Simulation summary

Task: estimate the PBEsol on HSE06 geometries result for osmium substituting for titanium (Os_Ti) in rutile titanium(IV) oxide [P42/mnm] (charge +1, spin 3/2, about D2h symmetry, nucleus: Ti with 6 O at 1.89 to 2.01 Å, 3.02 Å from the atom with the most spin, mean of 2 alike) (remark: hardly checked against measurements for such a metal).
Answer: A_iso(⁴⁷Ti) -3.91 MHz and axial component of the ⁴⁷Ti hyperfine tensor, (A∥ − a_iso)/2 -0.40 MHz